First-principles data

r2SCAN meta-GGA run on Zr3SiC (Cmcm) finished: formation energy = -0.88 eV per atom
r2SCAN+rVV10 with HSE06 band edges run on tetragonal HfSiS(001)/rhombohedral NaInS2(10-14) stack (remark: this method failed a lab check: a barrier's change between two metals on one substrate) finished: electron barrier = 1.43 eV, hole barrier = 1.38 eV
r2SCAN+rVV10 run on orthorhombic V2B3(010)/hexagonal close-packed Os(10-10) finished: work of separation = 5.80 J/m², shortest distance across = 2.26 Å, contact potential = -1.01 eV
r2SCAN+rVV10 run on B2 TlCl(110)/tetragonal CuGaS2(101), coincidence cell 2 finished: work of separation = 0.483 J/m², shortest distance across = 2.28 Å, interface dipole = -1.71 eV